Calculated properties

reduced-density amorphous InGaZnO4 (ρ = 5.24 g cm⁻³), Zn atom (neighbours O at 1.97, 1.98, 2.11 and 2.31 Å; H at 1.74 Å; nearest metal Ga at 2.78 Å; 1.74 Å from the defect) at an O vacancy holding one H (charge +1; as H on metal; the missing O was bonded to 1 In and 2 Zn; nearest metals Zn at 1.8 Å, In at 2.2 Å, Zn at 2.9 Å, Ga at 3.1 Å and Ga at 3.2 Å)
functional: LAK on r2SCAN geometries
remark: such values missed their lab check; a learned potential made the glass
⁶⁷Zn C_Q: 20.5 MHz
EFG asymmetry parameter η: 0.39

amorphous phase of In-Ga-Zn-O with 1:1:2 cation stoichiometry, Zn atom (bonded to 4 O; 3.46 Å from the defect) at an O vacancy (charge +2; the missing O was bonded to 2 Ga and 1 Zn; nearest metals Ga at 2.1 Å, Zn at 2.4 Å, Zn at 3.1 Å, Ga at 3.2 Å and Zn at 3.5 Å)
functional: r2SCAN
remark: such values missed their lab check; a learned potential made the glass
⁶⁷Zn C_Q: 21.0 MHz
EFG asymmetry parameter η: 0.42

amorphous phase of In-Ga-Zn-O with 1:3:6 cation stoichiometry, Zn atom (bonded to 4 O at 1.90 to 2.10 Å), defect-free, quenched sample 2
functional: HSE06 on r2SCAN geometries
remark: such values missed their lab check; a learned potential made the glass
⁶⁷Zn C_Q: 25.6 MHz

amorphous phase of In-Ga-Zn-O with 2:1:2 cation stoichiometry, Zn atom (bonded to 4 O; 3.49 Å from the defect) at an O vacancy holding one H (charge +1; as H on metal; the missing O was bonded to 2 In and 2 Zn; nearest metals Zn at 1.8 Å, Zn at 1.9 Å, In at 2.2 Å, In at 2.6 Å and Ga at 3.4 Å)
functional: r2SCAN
remark: such values missed their lab check; a learned potential made the glass; the sign means little, as η is near 1
⁶⁷Zn C_Q: -9.1 MHz
EFG asymmetry parameter η: 0.99

amorphous In-Ga-Zn oxide (In:Ga:Zn = 1:1:4), Zn atom (bonded to 3 O; to 4 O without the defect; 2.36 Å from the defect) at an O vacancy holding one H (charge +1; as H on metal; the missing O was bonded to 4 Zn; nearest metals Zn at 1.9 Å, Zn at 2.1 Å, Zn at 2.4 Å, Zn at 2.8 Å and Zn at 2.9 Å)
functional: HSE06 on r2SCAN geometries
remark: such values missed their lab check; a learned potential made the glass
⁶⁷Zn C_Q: 42.9 MHz

indium zinc oxide (amorphous, 1 In per 3 Zn), Zn atom (bonded to 4 O; 2.51 Å from the defect) at interstitial H (charge +1; as a hydroxyl; nearest metals Zn at 2.4 Å, Zn at 2.5 Å, Zn at 2.5 Å, Zn at 2.5 Å and In at 2.6 Å)
functional: LAK on r2SCAN geometries
remark: such values missed their lab check; a learned potential made the glass; the sign means little, as η is near 1
⁶⁷Zn C_Q: 22.0 MHz

indium zinc oxide (amorphous, 1 In per 1 Zn), Zn atom (bonded to 5 O at 1.92 to 2.29 Å), defect-free, quenched sample 2
functional: r2SCAN
remark: such values missed their lab check; a learned potential made the glass; the sign means little, as η is near 1
⁶⁷Zn C_Q: 17.2 MHz
EFG asymmetry parameter η: 0.94

amorphous phase of In-Ga-Zn-O with 3:1:1 cation stoichiometry, Zn atom (bonded to 4 O; 2.07 Å from the defect) at an O vacancy (charge +2; the missing O was bonded to 2 In, 1 Ga and 1 Zn; nearest metals Zn at 2.1 Å, In at 2.5 Å, In at 2.5 Å, Ga at 2.7 Å and In at 3.5 Å)
functional: HSE06 on r2SCAN geometries
remark: such values missed their lab check; a learned potential made the glass; includes a lasting rearrangement of the glass; the sign means little, as η is near 1
⁶⁷Zn C_Q: -27.4 MHz